Calculations on Rb3Y(BO3)2 (P-3m1) with DFT-r2SCAN yield an energy above the convex hull of 0.0 meV per atom, a cohesive energy E_c of 5.64 eV atom⁻¹ and a density ρ of 3.99 g/cm^3.